Calculated properties

reaction of adsorbed Ir(CH₂CHCH₂) with adsorbed O to give adsorbed Ir and adsorbed CH₂CH(CH₂)O on the (100) surface of iridium; harmonic transition-state theory on optB88-vdW//rev-vdW-DF2 (remark: the same calculation in rev-vdW-DF2 missed its lab check on barriers; the saddle is only one stage's, and another may be higher; DFT didn't follow the whole path; an earlier saddle may be higher); 200 °C forward rate constant per site at unit coverages, log10(k/s⁻¹) -0.7; 300 °C forward rate constant per site at unit coverages, log10(k/s⁻¹) 1.6; 400 °C forward rate constant per site at unit coverages, log10(k/s⁻¹) 3.3; log10(k_rev/s⁻¹) at 300 °C, per site at unit coverages 5.0
Ti(C₆H₆)₂* splitting into Ti(C₆H₆)* and C₆H₆* on the (111) facet of C54-TiSi₂, Si-terminated, with 3.9 N(CH₃)₂ per nm² preadsorbed, 1.82 nm² surface supercell; harmonic transition-state theory on rev-vdW-DF2 (remark: this method missed its lab check on clean surfaces' barriers; the barrier may be too high, as the path starts above the reactants' lowest state; the layer rearranges into a higher form than its reference, and a lower one may exist; the search may have missed a lower arrangement of the layer; DFT didn't follow the whole path; may be too fast, as any rise to the separated fragments isn't counted); 200 °C forward rate constant, log10(k/s⁻¹) -11.8; 300 °C forward rate constant, log10(k/s⁻¹) -7.8; 400 °C forward rate constant, log10(k/s⁻¹) -5.0; log10(reaction probability per collision from the gas) at 300 °C, site blocking by the layer ignored -20.2
the reaction Ru(acac)2(CO)2* → Ru(CH3C(O)CHC(CH2)O)(acac)(CO)2* + H* on Ru(10-15) precovered with 5.9 CO per nm², 1.69 nm² cell, acac: acetylacetonate; harmonic transition-state theory on RPBE//rev-vdW-DF2 (remark: may be too fast, as any rise to the separated fragments isn't counted; the reactant is unbound in this method, so this means little); 200 °C forward rate constant, log10(k/s⁻¹) 0.4; 300 °C forward rate constant, log10(k/s⁻¹) 2.4; 400 °C forward rate constant, log10(k/s⁻¹) 3.9
reaction Ni(CH2CHCH2)(Cp)* → Ni(Cp)* + CH2CHCH2* on Ni/Si-terminated NiSi(111) precovered with 3.5 CH3 per nm², 1.16 nm² surface supercell; harmonic transition-state theory on optB88-vdW//rev-vdW-DF2 (remark: the same calculation in rev-vdW-DF2 missed its lab check on clean surfaces' barriers; the layer rearranges into a higher form than its reference, and a lower one may exist; DFT didn't follow the whole path; may be too fast, as any rise to the separated fragments isn't counted); 200 °C forward rate constant, log10(k/s⁻¹) 8.9; 300 °C forward rate constant, log10(k/s⁻¹) 9.7; 400 °C forward rate constant, log10(k/s⁻¹) 10.2; log10(reaction probability per collision from the gas) at 300 °C, site blocking by the layer ignored 0.0
Mo(N(CH₃)₂)4* → Mo(N(CH₃)₂)3* + N(CH₃)₂* on C-precovered Mo(321) (7.2 C nm⁻²), 1.67 nm² surface supercell; harmonic transition-state theory on RPBE//rev-vdW-DF2 (remark: the surface itself rearranges; an adsorbed state may be short-lived); 200 °C forward rate constant, log10(k/s⁻¹) 13.0; 300 °C forward rate constant, log10(k/s⁻¹) 13.1; 400 °C forward rate constant, log10(k/s⁻¹) 13.1
the reaction Al(N(CH3)2)2(Cp)* → Al(N(CH3)2)(Cp)* + N(CH3)2* on Al-terminated NiAl(100); harmonic transition-state theory on RPBE//rev-vdW-DF2 (remark: an adsorbate's ring lies on the surface, and has nearly left its metal); 200 °C forward rate constant, log10(k/s⁻¹) 5.9; 300 °C forward rate constant, log10(k/s⁻¹) 7.3; 400 °C forward rate constant, log10(k/s⁻¹) 8.2; log10(k_rev/s⁻¹) at 300 °C, per site at unit coverages 3.8
reaction Hf(HN(CH3)2)(N(CH3)2)Cp(NH)* → Hf(N(CH3)2)Cp(NH)* + HN(CH3)2* on Hf/N-terminated HfN(100); harmonic transition-state theory on rev-vdW-DF2 (remark: this method missed its lab check on barriers); 200 °C forward rate constant, log10(k/s⁻¹) 12.4; 300 °C forward rate constant, log10(k/s⁻¹) 12.6; 400 °C forward rate constant, log10(k/s⁻¹) 12.7; log10(k_rev/s⁻¹) at 300 °C, per site at unit coverages 1.3
dissociation step *AlH(CH₃)Cl → *AlHCl + *CH₃ on the (110) facet of RuAl terminated by both Al and Ru; harmonic transition-state theory on rev-vdW-DF2 (remark: this method missed its lab check on barriers; only an estimate, as no saddle converged); 200 °C forward rate constant, log10(k/s⁻¹) 9.3; 300 °C forward rate constant, log10(k/s⁻¹) 9.8; 400 °C forward rate constant, log10(k/s⁻¹) 10.1; log10(k_rev/s⁻¹) at 300 °C, per site at unit coverages 8.9; log10 of the reactive sticking coefficient at 300 °C 0.0
Si₂H₆* → 2 SiH₃* at the Si-terminated CoSi₂(111) surface covered beforehand by 6.3 CH₂CHCH₂ per square nanometre, 1.12 nm² surface supercell; harmonic transition-state theory on RPBE//rev-vdW-DF2 (remark: the surface itself rearranges; the search may have missed a lower arrangement of the layer; no saddle, and the path may rise further; the reactant is unbound in this method, so this means little); 200 °C forward rate constant, log10(k/s⁻¹) -16.4; 300 °C forward rate constant, log10(k/s⁻¹) -11.0; 400 °C forward rate constant, log10(k/s⁻¹) -7.2
SiH₂Br₂(ads) → SiH₂Br(ads) + Br(ads) on tetragonal MoSi₂(110) (Mo/Si termination); harmonic transition-state theory on r2SCAN+rVV10//rev-vdW-DF2 (remark: the same calculation in rev-vdW-DF2 missed its lab check on barriers; it probably has a faster way to split; the saddle is mainly another motion than the bond's breaking); 200 °C forward rate constant, log10(k/s⁻¹) 9.9; 300 °C forward rate constant, log10(k/s⁻¹) 10.4; 400 °C forward rate constant, log10(k/s⁻¹) 10.6; log10(k_rev/s⁻¹) at 300 °C, per site at unit coverages 8.5; log10 of the reactive sticking coefficient at 300 °C 0.0
splitting of CH₃CH* into CH₃* and CH* on the scandium/silicon-terminated (010) face of ScSi (c the shortest axis, b the longest); harmonic transition-state theory on r2SCAN+rVV10//rev-vdW-DF2 (remark: the same calculation in rev-vdW-DF2 missed its lab check on barriers); 200 °C forward rate constant, log10(k/s⁻¹) 3.3; 300 °C forward rate constant, log10(k/s⁻¹) 5.0; 400 °C forward rate constant, log10(k/s⁻¹) 6.2; log10(k_rev/s⁻¹) at 300 °C, per site at unit coverages -0.9
Al(acac)(CH₃)₂* = Al(CH₃)₂* + acac* over Pt(111), acac: acetylacetonate; harmonic transition-state theory on optB88-vdW//rev-vdW-DF2 (remark: the same calculation in rev-vdW-DF2 missed its lab check on barriers; a bond is so stretched that an adsorbate may be little more than its pieces; a reactant or product has no intact minimum; further bonds break past the saddle); 200 °C forward rate constant, log10(k/s⁻¹) 7.1; 300 °C forward rate constant, log10(k/s⁻¹) 8.4; 400 °C forward rate constant, log10(k/s⁻¹) 9.3
reaction Rh(Cp)* + H* → Rh* + CpH* on Rh(100); harmonic transition-state theory on RPBE//rev-vdW-DF2 (remark: only an estimate, as no saddle converged); 200 °C forward rate constant per site at unit coverages, log10(k/s⁻¹) -10.0; 300 °C forward rate constant per site at unit coverages, log10(k/s⁻¹) -6.1; 400 °C forward rate constant per site at unit coverages, log10(k/s⁻¹) -3.4; log10(k_rev/s⁻¹) at 300 °C, per site at unit coverages 2.3
reaction AlH3(N(CH3)3)* → AlH2(N(CH3)3)* + H* on Al-terminated Al3Ti(110) precovered with 7.1 CH3 per nm², 1.4 nm² surface supercell; harmonic transition-state theory on RPBE//rev-vdW-DF2 (remark: an adsorbed state may be short-lived; the layer has a lower arrangement that the search missed; the layer rearranges into a higher form than its reference, and a lower one may exist; the search may have missed a lower arrangement of the layer; the layer is metastable; may be too fast, as any rise to the separated fragments isn't counted; the reactant is unbound in this method, so this means little); 200 °C forward rate constant, log10(k/s⁻¹) 9.9; 300 °C forward rate constant, log10(k/s⁻¹) 10.4; 400 °C forward rate constant, log10(k/s⁻¹) 10.8
reaction Ni(Me-amd)* + H* → Ni* + HMe-amd* on Al-terminated Ni2Al3(10-11), HMe-amd: N,N'-dimethylacetamidine, Me-amd: N,N'-dimethylacetamidinate; harmonic transition-state theory on r2SCAN+rVV10//rev-vdW-DF2 (remark: the same calculation in rev-vdW-DF2 missed its lab check on barriers); 200 °C forward rate constant per site at unit coverages, log10(k/s⁻¹) -6.1; 300 °C forward rate constant per site at unit coverages, log10(k/s⁻¹) -3.0; 400 °C forward rate constant per site at unit coverages, log10(k/s⁻¹) -0.8; log10(k_rev/s⁻¹) at 300 °C, per site at unit coverages 3.2
reaction HCl* → Cl* + H* on Si-terminated PtSi(011) (axes b < a < c) precovered with 6.3 Cl per nm², 1.58 nm² surface supercell; harmonic transition-state theory on optB88-vdW//rev-vdW-DF2 (remark: the same calculation in rev-vdW-DF2 missed its lab check on clean surfaces' barriers; the surface itself rearranges); 200 °C forward rate constant, log10(k/s⁻¹) 4.2; 300 °C forward rate constant, log10(k/s⁻¹) 5.4; 400 °C forward rate constant, log10(k/s⁻¹) 6.2; log10(reaction probability per collision from the gas) at 300 °C, site blocking by the layer ignored -6.8
reaction AlH(dmap)* → Al(dmap)* + H* on Al/Cu-terminated η2-CuAl(001) (axes b < c < a), dmap: 1-dimethylamino-2-propoxide; harmonic transition-state theory on RPBE//rev-vdW-DF2; 200 °C forward rate constant, log10(k/s⁻¹) 6.7; 300 °C forward rate constant, log10(k/s⁻¹) 7.9; 400 °C forward rate constant, log10(k/s⁻¹) 8.7; log10(k_rev/s⁻¹) at 300 °C, per site at unit coverages 9.2